We ran DD-RSH-CAM on Rh on Mo's site in 2H-MoS2 [P63/mmc] (remark: less sure for a partly filled d or f shell) and found that its charge-state transition level (+1/0) referenced to the VBM is 0.23 eV, its donor ionization energy (+1/0) is 1.24 eV, its acceptor ionization energy (0/-1) is 0.69 eV and its charge-state transition level (0/-1) under the CBM is 0.78 eV. We ran DD-PBE0 on HSE06 geometries on the Crᵢ-Ge_Si associate in elemental silicon (charge +1, spin 5/2, about C2v symmetry, nucleus: Cr with 9 Si at 2.47 to 2.76 Å and 1 Ge at 2.78 Å, part of the defect and with the most spin) and found that its integrated spin magnetization in the atom's Voronoi volume is 3.706 electrons. When Al₀.₆₇Sc₀.₃₃N in the NaCl (B1) structure with 18.8% silicon on the metal sites and compensating metal vacancies on 6.25% of them (stress-free, one quasi-random Al20Sc16Si9N48 cell) is calculated with r2SCAN (remark: not checked against measurements), the cell parameter a is 4.224 Å. We ran rev-vdW-DF2 on CH₂OH(a) → HCHO(a) + H(a) on the Si-terminated (111) face of NiSi₂ (remark: this method missed its lab check) and found that its activation barrier relative to the adsorbed reactant is 0.92 eV. When substitutional Cl at the O site in a-InGaZnO with In:Ga:Zn = 1:3:2 (at an O site originally bonded to Ga at 1.85 Å, In at 2.09 Å, In at 2.09 Å, Fermi level at the conduction band minimum, against ½Cl2 and ½O2) is calculated with DD-PBE0 (remark: a learned potential made the glass; not checked against measurements; one site in one model), the ΔEf (charge +1) is 3.13 eV and the ΔEf (charge -1) is 2.85 eV. We ran HSE06 on a Si dangling bond (backed by two C and one N) near the interface of nitrided SiO2 on 4H-SiC(11-20) (0.7 Å into the 4H-SiC from interface 1, Fermi level at the VBM of 4H-SiC, against H2 molecules) (remark: one site in one model; not checked against measurements) and found that its defect formation energy from the H-passivated site, charge state +1 is 0.29 eV, its defect formation energy from the H-passivated site, charge state 0 is 1.68 eV and its defect formation energy from the H-passivated site, charge state -1 is 4.44 eV. We ran RPBE on rescaled PBEsol geometries on the elemental rhodium (701) surface [Fm3̄m, cubic] (unreconstructed, vicinal to (100)) (remark: not checked against measurements) and found that its workfunction is 4.73 eV. Experimentally, Rh (fcc, Fm-3m) has a work function of 4.8 eV (photoelectric). When the gas-phase dissociative ionization e⁻ + Ge(tBu)Cl3 → Ge(tBu)Cl2⁺ + Cl + 2 e⁻ is calculated with PBE0-D3(BJ)//ωB97X-D3(BJ) (remark: not checked against measurements), the Eth (thermochemical, 0 K) is 11.28 eV.